Calculated properties

r²SCAN predicts that ULu2O5 (Cm) has a calculated density of 9.83 g/cm³, a ΔE vs. competing phases of 94 meV atom⁻¹ and a cohesive energy (E_coh) of 7.24 eV/atom.
HSE06 gives Ba2Tl2O5 (Pnma) a theoretical smallest direct gap of 1.23 eV.
PBEsol predicts that BaNb2C8N8 (P422) has a heat of formation of 0.26 eV/atom.
HSE06 gives Au2AsS2 (C2/m) a theoretical Eg of 2.13 eV.